DFT results

| Formula | Symmetry | Method | K_0 [GPa] |
|---|---|---|---|
| ScGaO3 | #148 | LDA | 217 |